First-principles data

crystal	system	theory	remark	transition-state destabilisation relative to the clean surface, both energies referenced to the gas (positive = less stable) [eV]
the reaction SiH3Cl* → SiH2Cl* + H* on Si-terminated CoSi2(111) precovered with 3.4 (EtCp) per nm²	1.49 nm² cell	optB88-vdW//rev-vdW-DF2	the same calculation in rev-vdW-DF2 missed its lab check on clean surfaces' barriers; the layer has a lower arrangement that the search missed; the clean surface's cell may differ in width; DFT didn't follow the whole path; the clean surface's value is doubtful; it binds differently on the clean surface	1.00
the reaction Si2H6* + F* → SiH3SiH2* + HF* on Si-terminated C54-TiSi2(111) precovered with 15.4 F per nm²	1.36 nm² cell	r2SCAN+rVV10//rev-vdW-DF2	the same calculation in rev-vdW-DF2 missed its lab check on clean surfaces' barriers; the layer has a lower arrangement that the search missed; the surface itself rearranges; the layer rearranges into a lower form than its reference; may include a further rebuilding of the surface; it binds differently on the clean surface	0.44
reaction ScCp2Cl* → ScCpCl* + (Cp)* on Al/Sc-terminated Al3Sc(111) precovered with 5.4 C2H5 per nm²	periodic surface cell of 2.03 square nanometres	optB88-vdW//rev-vdW-DF2	the same calculation in rev-vdW-DF2 missed its lab check on clean surfaces' barriers; the layer rearranges into a higher form than its reference, and a lower one may exist; it binds differently on the clean surface; DFT didn't follow the whole path; the clean surface's value is doubtful	3.12
the reaction CH3CH(CH3)OH* → CH3C(CH3)OH* + H* on Ru(0001) precovered with 2.9 tmm per nm²	1.02 nm² cell, tmm: trimethylenemethane	r2SCAN+rVV10//rev-vdW-DF2	the same calculation in rev-vdW-DF2 missed its lab check on clean surfaces' barriers; it binds differently on the clean surface	1.05
reaction Rh(acac)(cod)* → Rh(CH3C(O)CHC(CH2)O)(cod)* + H* on Rh(111) precovered with 5.7 CO per nm²	1.57 nm² cell, acac: acetylacetonate, cod: 1,5-cyclooctadiene	RPBE//rev-vdW-DF2	-	0.78
surface reaction Si3H8* → SiH3SiHSiH3* + H* over CoSi(100) (Co/Si termination) at an acac coverage of 2.6 per nm²	1.56 nm² cell, acac: acetylacetonate	RPBE//rev-vdW-DF2	the clean surface's cell may differ in width; the clean surface's value is doubtful	1.76
surface reaction HCOOH_ads → CHOH_ads + O_ads on Mo(321) with 9.0 × 10¹⁴ cm⁻² of preadsorbed CO	periodic surface cell of 1.11 square nanometres	RPBE//rev-vdW-DF2	the layer has a lower arrangement that the search missed; the barrier may be too high, as the path starts above the reactants' lowest state; the layer rearranges into a higher form than its reference, and a lower one may exist; the search may have missed a lower arrangement of the layer	0.44
*AlH(CH3)2 decomposition to *AlH(CH3) + *CH3 over the Al-terminated (110) facet of Al3Ti already covered by 15.0 F adatoms per nm²	periodic surface cell of 1.4 square nanometres	rev-vdW-DF2	this method missed its lab check on clean surfaces' barriers; the layer has a lower arrangement that the search missed; the barrier may be too high, as the path starts above the reactants' lowest state; the saddle has no imaginary mode on a rigid slab; the surface itself rearranges; the layer rearranges into a higher form than its reference, and a lower one may exist; may include a further rebuilding of the surface; the saddle is mainly another motion than the bond's breaking; it binds differently on the clean surface; the clean surface's value is doubtful	2.09
Ta(CH3)3Cl2* + H* → Ta(CH3)2Cl2* + CH4* step on Al-terminated Al3Ta(110) bearing a H precoverage of 17.2 atoms per nm²	periodic surface cell of 1.4 square nanometres	rev-vdW-DF2	this method missed its lab check on clean surfaces' barriers; the barrier may be too high, as the path starts above the reactants' lowest state; the surface itself rearranges; the layer rearranges into a higher form than its reference, and a lower one may exist; the search may have missed a lower arrangement of the layer; may include a further rebuilding of the surface; the clean surface was searched harder than the layer; it binds differently on the clean surface	2.19
the reaction Ru(C6H6)(chd)* → Ru(cyclo[CH2CHCHCHCHCH])(C6H6)* + H* on Al-terminated RuAl(100) precovered with 22.3 Ru per nm²	1.61 nm² cell, chd: 1,3-cyclohexadiene	rev-vdW-DF2	this method missed its lab check on clean surfaces' barriers; the barrier may be far too high, as the path may not begin at the reactant's lowest pose; the saddle has no imaginary mode on a rigid slab; the program warned about an electronic state; the search may have missed a lower arrangement of the layer; DFT didn't follow the whole path; it binds differently on the clean surface	-5.54
reaction Ir(EtCp)(cod)* → Ir(cyclo[CCH2CH2CHCHCH2CH2CH])(EtCp)* + H* on Ir(211) precovered with 7.7 NH per nm²	1.82 nm² cell, cod: 1,5-cyclooctadiene	r2SCAN+rVV10//rev-vdW-DF2	the same calculation in rev-vdW-DF2 missed its lab check on clean surfaces' barriers; the clean surface was searched harder than the layer; it binds differently on the clean surface	4.40
the reaction Si2Cl6* → SiCl2SiCl3* + Cl* on Ni/Si-terminated NiSi(111) precovered with 1.9 (Cp) per nm²	1.54 nm² cell	rev-vdW-DF2	this method missed its lab check on clean surfaces' barriers; the clean surface's cell may differ in width	-0.06
the reaction Co(CH3N(CH2)CH2CH2N(CH3)CH3)* → Co* + CH3N(CH2)CH2CH2N(CH3)CH3* on Al/Co-terminated CoAl(110) precovered with 2.2 I per nm²	0.91 nm² cell	rev-vdW-DF2	this method missed its lab check on clean surfaces' barriers; the barrier may be too high, as the path starts above the reactants' lowest state; only an estimate, as no saddle converged; the clean surface's value is doubtful	0.07
Ta(CH3)3Cl2(a) → Ta(CH3)3Cl(a) + Cl(a) on Si-terminated TaSi2(10-12) predosed to a coverage of 6.5 I atoms/nm²	periodic surface cell of 1.53 square nanometres	optB88-vdW//rev-vdW-DF2	the same calculation in rev-vdW-DF2 missed its lab check on clean surfaces' barriers; the saddle has no imaginary mode on a rigid slab; the surface itself rearranges; the layer rearranges into a higher form than its reference, and a lower one may exist; the search may have missed a lower arrangement of the layer; the saddle is mainly another motion than the bond's breaking; it binds differently on the clean surface	2.05
reaction AlCl3* → AlCl2* + Cl* on Al-terminated γ-TiAl(110) precovered with 6.6 I per nm²	periodic surface cell of 1.37 square nanometres	rev-vdW-DF2	this method missed its lab check on clean surfaces' barriers; the barrier may be far too high, as the path may not begin at the reactant's lowest pose; the surface itself rearranges; may include a further rebuilding of the surface; it binds differently on the clean surface	1.85
the reaction H2* → 2 H* on Si-terminated tetragonal WSi2(112) precovered with 9.6 Cl per nm²	1.24 nm² cell	rev-vdW-DF2	this method missed its lab check on clean surfaces' barriers; the barrier may be far too high, as the path may not begin at the reactant's lowest pose; the saddle has no imaginary mode on a rigid slab; the surface itself rearranges; counts from the reactant's rearranged layer; the search may have missed a lower arrangement of the layer; may include a further rebuilding of the surface; DFT didn't follow the whole path; it binds differently on the clean surface	0.02
the reaction NiCp(NO)* → Ni(cyclo[CCHCHCHCH])(NO)* + H* on Si-terminated NiSi2(111) precovered with 7.8 H per nm²	1.15 nm² cell	r2SCAN+rVV10//rev-vdW-DF2	the same calculation in rev-vdW-DF2 missed its lab check on clean surfaces' barriers; the surface itself rearranges; the layer rearranges into a higher form than its reference, and a lower one may exist; it binds differently on the clean surface	1.43
SiF4* ⟶ SiF3* + F* on a 15.3 nm⁻² Si-precovered, Si-terminated IrSi(011) surface (b < a < c)	periodic surface cell of 1.57 square nanometres	r2SCAN+rVV10//rev-vdW-DF2	the same calculation in rev-vdW-DF2 missed its lab check on clean surfaces' barriers; the surface itself rearranges; the layer is metastable; DFT didn't follow the whole path; it binds differently on the clean surface	0.22
reaction SiH3N(CH3)2* → N(CH3)2* + SiH3* on Ru/Si-terminated CsCl-type RuSi(110) precovered with 12.3 O per nm²	periodic surface cell of 0.97 square nanometres	optB88-vdW//rev-vdW-DF2	the same calculation in rev-vdW-DF2 missed its lab check on clean surfaces' barriers; the surface itself rearranges; counts from the reactant's rearranged layer; the top may be too high, as its layer is in a higher form than the reactant's; the search may have missed a lower arrangement of the layer; may include a further rebuilding of the surface; it binds differently on the clean surface	2.20
surface reaction SiH3Cl* → SiH2Cl* + H* on silicon-terminated NbSi2(10-12) precovered with 3.9 N(CH3)2/nm²	periodic surface cell of 1.53 square nanometres	RPBE//rev-vdW-DF2	the layer rearranges into a higher form than its reference, and a lower one may exist; it binds differently on the clean surface	1.11
the reaction Mo((CH3)3CN)2(N(CH3)2)2* → Mo(CH3C(CH2)(CH3)N)((CH3)3CN)(N(CH3)2)2* + H* on Si-terminated tetragonal MoSi2(112) precovered with 2.4 N(CH3)2 per nm²	1.65 nm² cell	rev-vdW-DF2	this method missed its lab check on clean surfaces' barriers; the layer rearranges into a higher form than its reference, and a lower one may exist; the clean surface was searched harder than the layer; it binds differently on the clean surface	0.78
the reaction Ni(EtCp)2* → Ni(EtCp)* + (EtCp)* on Al/Ni-terminated NiAl(110) precovered with 4.9 C2H5 per nm²	1.64 nm² cell	optB88-vdW//rev-vdW-DF2	the same calculation in rev-vdW-DF2 missed its lab check on clean surfaces' barriers; only an estimate, as no saddle converged; the clean surface's value is doubtful	1.00
reaction Si2H6* → 2 SiH3* on Ni-terminated δ-Ni2Si(100) (axes b < a < c) precovered with 2.9 PF3 per nm²	periodic surface cell of 1.05 square nanometres	r2SCAN+rVV10//rev-vdW-DF2	the same calculation in rev-vdW-DF2 missed its lab check on clean surfaces' barriers; the barrier may be too high, as the path starts above the reactants' lowest state; the saddle has no imaginary mode on a rigid slab; the layer rearranges into a higher form than its reference, and a lower one may exist; the barrier may be too low, as DFT didn't follow the whole path; the clean surface was searched harder than the layer; an earlier saddle may be higher	0.28